Q: What does scalar-relativistic r2SCAN give for a single gas-phase pair of neutral S and Tc atoms (head-on approach along the lowest potential curve found, at the stated c.m. energy) (remark: not checked against measurements; r2SCAN's free Tc atom has a configuration that isn't the lowest in CCSD(T))?
A: The r_min(E = 1 eV) is 1.633 Å, the r_min(E = 3 eV) is 1.576 Å, the r_min(E = 10 eV) is 1.441 Å, the r_min(E = 30 eV) is 1.256 Å and the r_min(E = 100 eV) is 1.010 Å.

Task: estimate the scalar-relativistic r2SCAN result for a single gas-phase pair of neutral H and Ta atoms (head-on approach along the lowest potential curve found, at the stated c.m. energy) (remark: not checked against measurements; lacks spin-orbit coupling, which matters here).
Answer: r_min(E = 1 eV) 1.214 Å, r_min(E = 3 eV) 1.134 Å, r_min(E = 10 eV) 0.969 Å, r_min(E = 30 eV) 0.764 Å and r_min(E = 100 eV) 0.542 Å